First-principles data

Compound	Symmetry	Case	Method	Remark	Result	expt.
NbTe3	P2_1/m	-	optB86b-vdW	-	net magnetic moment 0.00 μB per atom	-
Tc2Si	Pnma	spin-orbit: if heavy	r²SCAN	-	logarithmic mean energy of the phonons that couple 15.4 meV; London penetration depth without defects in r2SCAN, with any correction for spin-orbit coupling 78 nm; coherence length without defects in r2SCAN, with any correction for spin-orbit coupling 29 nm; spread of the superconducting gap over the Fermi surface in r2SCAN, with any correction for spin-orbit coupling 28 %; product of λ and the phonons' mean square energy in r2SCAN, with any correction for spin-orbit coupling 339 meV²	-
Fe14VGe	Cmmm	-	r²SCAN	-	volume 11.9 Å³ per atom	-
Zn6RhMn	Fm-3m	(110) facet	r²SCAN	-	surface energy 1.32 J/m²	-
CuInGeSe4	I-4	-	r2SCAN+rVV10	-	net magnetic moment 0.00 μB per atom	-
HP-SnPdLa	-	(20-21) facet	r²SCAN	-	surface energy 1.03 J/m²	-
Bi3LuO6	R-3	-	r²SCAN	-	formation energy -1.89 eV per atom	-
K4ZnAs2	R-3m	-	Meep, on r2SCAN with the gap of HSE06	-	wire-grid extinction ratio at 193 nm 13.0 dB; wire-grid transmittance at 193 nm 24 %	-
1T-ZrSe2	P-3m1	-	r2SCAN+D4	-	bulk modulus 30 GPa	-
Pt	Fm-3m	-	PBEsol	-	logarithmic mean energy of the phonons that couple 10.8 meV; London penetration depth without defects 27 nm; coherence length without defects 605 nm; product of λ and the phonons' mean square energy 79 meV²	-
CdCu2GeTe3Se	Cm	-	r²SCAN	-	bulk modulus 54 GPa	-
Ga5CoTb	P4/mmm	-	r2SCAN with the coupling to phonons	-	Sommerfeld coefficient γ in r2SCAN, with any correction for spin-orbit coupling 5.41 mJ/(mol K²)	-
ZnMg2S3	Cc	-	r²SCAN	-	density 2.69 g/cm³; energy above competing phases 31 meV/atom; cohesive energy 3.71 eV/atom	-
Al3CuRu2	P-3m1	-	r²SCAN	-	formation energy -0.61 eV per atom	-
MoTl2KF6	Fm-3m	-	r2SCAN+U	-	density 5.88 g/cm³; energy above competing phases 14 meV/atom	density = 6 g/cm³ (elpasolite, powder)
In4P6S18	P2_1/c	-	r2SCAN+rVV10	-	shear modulus 17 GPa; Young's modulus 43 GPa	-
ThAl4Si2	Cmmm	(131) surface	r²SCAN	-	work function 3.99 eV	-
Ga3Mn2	P4/m	(110) facet	r²SCAN	-	surface energy 1.16 J/m²	-
hexagonal Pt2Si	-	-	r²SCAN	-	root-mean-square Fermi velocity 6.98 10⁵ m/s; plasma frequency along a 3.62 eV; plasma frequency along b 3.62 eV; plasma frequency along c 4.54 eV	-
InCo3N	Pm-3m	-	r2SCAN, with independent particles	-	film's extinction coefficient k at 365 nm 1.96; film's refractive index n at 365 nm 3.02	-
AlCdAsSe	R3m	carriers: electrons	a thermal average over PBEsol's bands (fitted to HSE06's)	-	electrons' conductivity mass on HSE06's bands 0.136 mₑ	-
MoPr6O12	R-3	-	r²SCAN	4f moments left out	net magnetic moment 0.00 μB per atom	-
InHgPSe	R3m	-	HSE06	-	calculated band gap 0.64 eV	-
InSn3Bi	P21/m	-	r2SCAN+rVV10, for the best-conducting or the mean polarisation	-	energy of the lowest plasmon for the best-conducting or the mean polarisation 13.19 eV	-